Computed values

r²SCAN predicts that the (11-20) surface of YZr3C2S2 (space group P3m1) (6.9 Å film) has an average nearest-neighbor distance of 2.318 Å, a z_max − z_min of the slab's atomic positions of 5.707 Å and a minimum atomic pair distance r_min of 2.152 Å.
PBEsol gives a (10-11) film of Cr6Ta7 (ca. 8 Å thick, outermost chromium exchanged for iron) an average nearest-neighbor distance of 2.493 Å, a thickness t measured between outermost atomic centres of 7.478 Å and a substituent–host nearest-neighbor distance in the film of 2.474 Å.
r²SCAN predicts that a (100)-oriented Ni2Sc2Si surface (space group Immm) (film 3.9 angstroms in thickness) has an average nearest-neighbor distance of 2.406 Å, a z_max − z_min of the slab's atomic positions of 2.209 Å and a minimum atomic pair distance r_min of 2.256 Å.
r²SCAN predicts that the (11-20) surface of YHfPt4Ga2 (space group P-6m2) (8.6 Å film) has an average nearest-neighbor distance of 2.623 Å, a z_max − z_min of the slab's atomic positions of 6.534 Å and a minimum atomic pair distance r_min of 2.543 Å.